r²SCAN gives Mg$_{2}$Ag$_{7}$ZnSb$_{2}$ in Cmmm a mean Bader basin volume (Mg) of 6.4 Å³, a mean Bader basin volume (Ag) of 20.3 Å³, a mean Bader basin volume (Zn) of 14.1 Å³ and a mean Bader basin volume (Sb) of 31.2 Å³.
r²SCAN predicts that MgHfNb$_{2}$N$_{4}$ in P2/m has an absorption of a small sphere in water (400 to 700 nm) of 33 μm²/μm³ and an absorption of a small sphere in water (700 to 1350 nm) of 4.0 μm²/μm³.
r2SCAN+rVV10 gives C$_{6}$H$_{15}$N$_{3}$OP$_{2}$ in P-3 a quadrupole coupling size (N) of 5.61 MHz and a highest NQR line (N) of 4.66 MHz.
HSE06 gives AgRhS$_{2}$ in R3m a computed band gap of 1.6 eV.
r²SCAN gives CaNiIn$_{6}$ in P4/mmm a formation energy of -0.3 eV/atom.
r²SCAN predicts that IrB$_{3}$ in P6$_{3}$/mmc has a shear modulus of 136 GPa, a Young's modulus of 354 GPa, a Poisson ratio of 0.30, a density of 10.9 g/cm³, a hydrostatic bulk modulus of 286 GPa and a universal anisotropy index of 0.64.
r²SCAN predicts that Ti$_{4}$Co$_{5}$In in P4/mmm has a mean Bader charge (Ti) of 1.34 e, a mean Bader charge (Co) of -1.11 e and a mean Bader charge (In) of 0.16 e.
r²SCAN predicts that Mn$_{4}$GeSe$_{8}$ in R-3m has a magnetisation of 0.56 T and a spin polarisation at Fermi level of 98 %.